| Crystal | Space group | Case | Theory | Result |
|---|---|---|---|---|
| tetragonal Sc4SiTe3 | I4/mmm | - | r2SCAN | lattice constant a 5.766 angstrom; lattice parameter c 11.75 angstrom; volumetric mass density 5.023 g/cc; ⟨d_NN⟩ 2.787 angstrom; minimum nearest-neighbour distance 2.615 angstrom |
| PS4Sc | - | point defect Sn_Sc in a sheet, on 1 of 6 sublattice sites | HSE06 | lattice constant a 6.265 angstrom; b 6.569 angstrom; thickness d from the bottommost to the topmost atom 4.992 angstrom; avg. dopant–NN distance (7 neighbors) 2.789 angstrom; change in the in-plane area per atom 0.995 % |
| Ga3NP2 | Imm2 | - | r2SCAN | lattice constant a 3.633 angstrom; b 10.95 angstrom; lattice parameter c 5.094 angstrom |
| WZ AsIn | - | point defect Pd_In, 25% Pd doping | r2SCAN | lattice constant a 4.282 angstrom; lattice parameter c 6.711 angstrom; avg. dopant–NN distance (4 neighbors) 2.469 angstrom; relative change in volume per atom -6.473 % |